Computed values

Calculations on In4 S2 Se1 Te1 (space group P3m1, trigonal) (P3m1 ordering, 0% unlike pairs) with DFT (LDA) (remark: doubtful: it includes the strain energy of another functional's geometry) yield a total energy with respect to the P3m1 configuration with 12% unlike-atom pairs of -0.515 meV/atom. Calculations on Mg3 O8 Zn5 (space group P3m1, trigonal) (P3m1 ordering, 25% unlike pairs) with DFT (PBEsol) yield a total energy with respect to the P3m1 configuration with 12% unlike-atom pairs of -1.328 meV/atom.